DFT results

cyclo[CCCHCHCH] adsorbed on Si-terminated PtSi(011) (axes b < a < c) precovered with 12.7 Pt per nm², 1.58 nm² of surface per periodic cell | rev-vdW-DF2 (remark: the surface itself rearranges; the layer rearranges into a lower form than its reference; the layer is metastable) | net Bader charge on the adsorbate: -0.34 e | work function change on adsorption: -0.34 eV | highest harmonic wavenumber of the adsorbate: 3124 cm-1
cyclo[C(CH3)CH2CH2CH2CH2] adsorbed on Rh(100) | rev-vdW-DF2 | net Bader charge on the adsorbate: -0.03 e | work function change on adsorption (one adsorbate per 1.16 nm²): -0.86 eV | highest harmonic wavenumber of the adsorbate: 2991 cm-1
CH<sub>3</sub>CHI(ads) on PF<sub>3</sub>-precovered Mo(110) with a PF<sub>3</sub> areal density of 3.6 × 10^14 cm⁻², 1.12 nm² of surface per periodic cell | rev-vdW-DF2 | net Bader charge on the adsorbate: 0.12 e | work function change on adsorption: -0.55 eV | highest harmonic wavenumber of the adsorbate: 3108 cm-1
Al(CH<sub>3</sub>)F surface species on a NiAl(100) slab with aluminum termination | rev-vdW-DF2 | net Bader charge on the adsorbate: -0.51 e | work function change on adsorption (one adsorbate per 1.0 nm²): 0.14 eV | highest harmonic wavenumber of the adsorbate: 3018 cm-1
atomic H adsorbed on Si-terminated IrSi(011) (axes b < a < c) precovered with 2.5 CH2CHCH2 per nm², 1.57 nm² cell | rev-vdW-DF2 | net Bader charge on the adsorbate: -0.09 e | work function change on adsorption: -0.03 eV | highest harmonic wavenumber of the adsorbate: 2086 cm-1
Ru(CO)<sub>4</sub>(ads) on CO-precovered Ru(0001) with a CO areal density of 3.9 × 10^14 cm⁻², 1.02 nm² of surface per periodic cell | rev-vdW-DF2 (remark: a ligand is bound by another atom than usual; an adsorbed state may be short-lived) | net Bader charge on the adsorbate: -1.19 e | work function change on adsorption: 0.22 eV | highest harmonic wavenumber of the adsorbate: 2008 cm-1
Ru(PF<sub>3</sub>) on Ru/Si-terminated CsCl-type RuSi(110) precovered with 6.2 P atoms per square nanometre, 0.97 nm² of surface per periodic cell | rev-vdW-DF2 | net Bader charge on the adsorbate: -0.35 e | work function change on adsorption: 0.11 eV | highest harmonic wavenumber of the adsorbate: 824 cm-1
SiH<sub>2</sub>I<sub>2</sub> adsorbed on (111)-oriented, Ni/Si-terminated NiSi after prior adsorption of 1.7 CH<sub>2</sub>CHCH<sub>2</sub> per nm², 1.16 nm² of surface per periodic cell | rev-vdW-DF2 (remark: an adsorbed state may be short-lived; it may split as it lands) | net Bader charge on the adsorbate: 0.03 e | work function change on adsorption: -0.16 eV | highest harmonic wavenumber of the adsorbate: 2174 cm-1
Ir(Me-amd)(CO)2 adsorbed on Ir(111) precovered with 6.2 CH3 per nm², 1.61 nm² cell, Me-amd: N,N'-dimethylacetamidinate | rev-vdW-DF2 | net Bader charge on the adsorbate: 0.02 e | work function change on adsorption: -0.65 eV | highest harmonic wavenumber of the adsorbate: 3049 cm-1
AlH3(N(CH3)3) adsorbed on Al/Rh-terminated RhAl(110) precovered with 11.9 F per nm², 1.01 nm² of surface per periodic cell | rev-vdW-DF2 (remark: the surface itself rearranges; the layer rearranges into a lower form than its reference; an adsorbed state may be short-lived; it may split as it lands; the layer has a lower arrangement that the search missed; may include a further rebuilding of the surface) | net Bader charge on the adsorbate: 0.84 e | work function change on adsorption: -1.80 eV | highest harmonic wavenumber of the adsorbate: 3071 cm-1
SiH<sub>2</sub>Cl<sub>2</sub> adsorbed on (112)-oriented, Si-terminated tetragonal WSi<sub>2</sub> after prior adsorption of 6.4 Br atoms/nm², 1.24 nm² of surface per periodic cell | rev-vdW-DF2 (remark: the surface itself rearranges; an adsorbed state may be short-lived; the layer has a lower arrangement that the search missed) | net Bader charge on the adsorbate: -0.02 e | work function change on adsorption: 0.20 eV | highest harmonic wavenumber of the adsorbate: 2223 cm-1
MoCp2 adsorbed on Si-terminated hexagonal MoSi2(10-11) | rev-vdW-DF2 (remark: the surface itself rearranges) | net Bader charge on the adsorbate: -0.86 e | work function change on adsorption (one adsorbate per 1.78 nm²): -0.92 eV | highest harmonic wavenumber of the adsorbate: 3152 cm-1
SiCl<sub>4</sub>* on Mo<sub>3</sub>Si(110) (Si-terminated) with 7.4 Cl per nm² pre-adsorbed, 1.35 nm² of surface per periodic cell | rev-vdW-DF2 | net Bader charge on the adsorbate: 0.01 e | work function change on adsorption: -0.06 eV | highest harmonic wavenumber of the adsorbate: 595 cm-1
SiH2I2 adsorbed on Ni-terminated δ-Ni2Si(100) (axes b < a < c) precovered with 22.9 Ni per nm², 1.05 nm² of surface per periodic cell | rev-vdW-DF2 (remark: it may split as it lands) | net Bader charge on the adsorbate: 0.17 e | work function change on adsorption: -0.93 eV | highest harmonic wavenumber of the adsorbate: 2147 cm-1
Hf(NH2)Cp2 adsorbed on Hf/N-terminated HfN(100) | rev-vdW-DF2 | net Bader charge on the adsorbate: -0.96 e | work function change on adsorption (one adsorbate per 1.54 nm²): -0.02 eV | highest harmonic wavenumber of the adsorbate: 3404 cm-1